Computed values

r2SCAN predicts that LaB3O6 [P21/c] has a κ_ph,a (300 K, r2SCAN BTE) of 5.90 W/mK, a lattice thermal conductivity along the b axis at room temperature (BTE, r2SCAN) of 5.99 W/mK, a κ_L along c at room temperature (r2SCAN-BTE) of 5.79 W/mK, a κ-weighted median phonon MFP (r2SCAN, BTE, 300 K) of 19.6 nm, an isotope-pure κ_ph at room temperature, averaged over directions (BTE, r2SCAN) of 5.95 W/mK and a relative weight of four-phonon processes in the scattering of heat-conducting phonons at room temperature (r2SCAN Boltzmann transport) of 4.7 %.
HSE06 predicts that ordered Hf0.875Ti0.125O2 [P1, No. 1] has a lattice thermal conductivity (LTC) along the highest-LTC direction, HSE06-BTE, 300 K of 4.04 W/mK.